First-principles data

According to MACE-MPA-0 (machine-learned potential), tetragonal GePb$_{3}$ [I-42d, tetragonal] (remark: without LO-TO splitting) has a top optical phonon of 163 cm⁻¹.